Simulation summary

La₃In₃Sc₂O₁₂ in #146 by HSE => energy of mixing from In3ScO6 and La3ScO6 in the R-3 structure 49.10 meV/atom